First-principles data

Crystal & Space group & Method & Magnetic moment [μB per atom] \\
\hline
MoB2O6 & No. 10 & r2SCAN & 0.0 \\